Simulation summary

1. hydroxylated (001) surface of anatase TiO$_2$ with 4.7 terminal OH groups per nm², surface O atom (bonded to Ti, and to Ti of the adsorbate; 0.4 Å above the adsorbate-free surface's top heavy atom) beside the adsorbed product of the step O-Ti(C5Me5)(OMe)2* + H2O → O-Ti(C5Me5)(OH)(OMe)* + MeOH (earlier: Ti(C5Me5)(OMe)3 binds at O-H and loses OMe as MeOH), surface coverage 0.78 nm⁻²: HSE06 ΔSCF on r2SCAN+rVV10 geometries (remark: its lab check passed, but had no case like this; the real surface's full reconstruction is left out; the product may have lower forms) O 1s core ionization energy (relative to the vacuum level of the surface with no adsorbate, calibrated using one experimental peak) 535.45 eV, binding energy offset of the oxygen 1s photoemission peak from the substrate's own peak -0.30 eV
2. hydroxylated rutile SnO2(110), with 4.7 terminal OH and 4.7 bridging OH per nm², surface O atom (bonded to 2 Sn, and to Ga of the adsorbate; 0.7 Å below the adsorbate-free surface's top heavy atom) beside the adsorbed product of the step O-H* + GaMe3 → O-GaMe2* + CH4, coverage 0.78 per nm²: HSE06 ΔSCF on r2SCAN+rVV10 geometries (remark: its lab check passed, but had no case like this; the product may have lower forms) O 1s core ionization energy (relative to the vacuum level of the surface with no adsorbate, calibrated using one experimental peak) 536.04 eV, binding energy offset of the oxygen 1s photoemission peak from the substrate's own peak 0.00 eV
3. (101) surface of α-cristobalite SiO$_2$ with a single-silanol density of 4.9 nm⁻², O atom (in a molecule with no bond to the surface; bonded to C and Sb; accepting an H bond from O; one of 3 alike) of intact adsorbed Sb(OEt)3, surface coverage 0.61 nm⁻²: r2SCAN ΔSCF on r2SCAN+rVV10 geometries (remark: its lab check passed, but had no case like this; less sure, as electrons probably drifted into a level that the hole pulls down) O 1s core ionization energy (relative to the vacuum level of the surface with no adsorbate, calibrated using one experimental peak) 537.10 eV, binding energy offset of the oxygen 1s photoemission peak from the substrate's own peak -0.87 eV, O 1s core-level shift from the substrate line (final-state part only) -0.75 eV
4. non-crystalline HfO$_2$ carrying 6.7 fluorine atoms per nm² of surface, O atom (bonded to C, and to Hf of the surface) of intact adsorbed acetic acid, surface coverage 0.84 nm⁻²: r2SCAN ΔSCF on r2SCAN+rVV10 geometries (remark: its lab check passed, but had no case like this; one small patch, and a learned potential made the glass; the surface is metastable, as it has a lower form; at best metastable, as a reacted form is lower; a bond of the surface opens) O 1s core ionization energy (relative to the vacuum level of the surface with no adsorbate, calibrated using one experimental peak) 538.78 eV, binding energy offset of the oxygen 1s photoemission peak from the substrate's own peak 3.15 eV, ΔBE_initial(O 1s) vs. substrate peak 1.67 eV, O 1s core-level shift from the substrate line (final-state part only) 1.48 eV